Computed values

Within LDA on r2SCAN+rVV10 geometries, a polar o-phase (Pca21) ZrO2 (001) film with 6 layers of metal ions and vacuum on both sides (polar axis c, with 1 × (O added as a peroxide) on each face per 27 Å² cell, faces named by its polarization as cut) (remark: not checked against measurements; the film left that phase as it relaxed, and what it became depends on the search) is found to have an excess energy per surface area (mean of both faces, relative to the crystal and free O2 at 0 K) of 1.553 J/m², an energy relative to the bulk monoclinic (P21/c) phase and free O2 at 0 K of 471.3 meV per cation and a vacuum level at the polarization's positive face minus that at its negative face of -0.11 eV.

a Ge dangling bond (backed by three Ge) with added OH near the interface of Al2O3 on Ge(001) (0.5 Å into the Ge from interface 2, the lower (001) face of Ge against Al2O3) was studied in DFT-HSE06 (remark: one site in one model; the site was built around H, so may be tight; a lower structure may be missing; not checked against measurements), where its binding energy (positive if bound) relative to a free OH radical (charge 0 before and after) equals 3.55 eV, its binding energy (positive if bound) relative to a free OH radical (Fermi level at the VBM of Ge) equals 3.55 eV, its binding energy (positive if bound) relative to a free OH radical (Fermi level at mid-gap of Ge) equals 3.29 eV and its binding energy (positive if bound) relative to a free OH radical (Fermi level at the CBM of Ge) equals 2.96 eV.

a substrate-free Hf0.5Zr0.5O2 film 8 cation layers thick, cut parallel to the (111) plane of the monoclinic P21/c crystal (Hf and Zr in alternate planes, with 4 H2O taken up on each face per 49 Å² cell) was studied in r2SCAN+rVV10 (remark: not checked against measurements; sensitive to the arrangement of H), where its mean bond length of O bound to 3 cations (at the face with the lower vacuum level) equals 2.11 Å, its mean Bader charge of O bound to 3 cations (at the face with the lower vacuum level) equals -1.31 e, its mean bond length of O bound to 4 cations (at the face with the lower vacuum level) equals 2.18 Å, its mean Bader charge of O bound to 4 cations (at the face with the lower vacuum level) equals -1.35 e, its mean bond length of OH bound to 1 cation (at the face with the lower vacuum level) equals 2.13 Å and its mean Bader charge of OH bound to 1 cation (at the face with the lower vacuum level) equals -0.70 e.

Within transition-state theory on optB88-vdW//r2SCAN+rVV10, tetrakis(dimethylamido)zirconium adsorbed on Cu2O(100) slab with 5.6 bridge-bonded OH per nm² (native Cu oxide model) (1.43 nm² cell) (remark: not checked against measurements; includes a rearrangement of the surface) is found to have a Arrhenius activation energy of molecular desorption (250 °C) of 1.42 eV, a log10 of the rate constant of molecular desorption in s⁻¹ (150 °C) of 6.2, a log10 of the rate constant of molecular desorption in s⁻¹ (250 °C) of 9.4 and a log10 of the rate constant of molecular desorption in s⁻¹ (350 °C) of 11.6.

Within PBEsol on r2SCAN+rVV10 geometries, a shorted capacitor of wurtzite Al0.67Sc0.33N (0001) on Pt(111) and under Al(111) (8 cation planes thick, ordered alloy with zigzag chains of the rarer cation, fcc Pt and fcc Al strained to fit the film, abrupt single-domain model, polarized toward the top interface) (remark: not checked against measurements) is found to have an out-of-plane electric field in the film (negative if it opposes the polarization) of -4.0 MV/cm.

Within DD-PBE0, diffusion of the Ge interstitial or interstitialcy along the Σ5 (310)[001] symmetric tilt grain boundary in diamond-cubic Si (charge 0) (remark: not checked against measurements; its electronic state is unsure) is found to have a segregation energy from the same defect in bulk Si (negative if bound) of -1.34 eV.

the reactant complex of the gas-phase abstraction WH2Cp2 + Cl → WHCp2 + HCl (doublet) was studied in ωB97X-D3(BJ), where its entropy at 298 K and 1 bar relative to the separated reactants equals -109.5 J/(mol K), its W-Cl distance (additional bond between the two reactants) equals 2.99 Å, its W-Cl Mayer bond order (additional bond between the two reactants) equals 0.56, its total Hirshfeld charge on the first reactant's atoms equals 0.48 e and its net spin population on the first reactant's atoms equals 0.78.

the gas-phase reaction Al(MeCp)Cl2 → AlCl2 + MeCp was studied in ωB97M(2)//PBE0-D3(BJ) (remark: not checked against measurements), where its reaction enthalpy at 298 K equals 338.7 kJ/mol.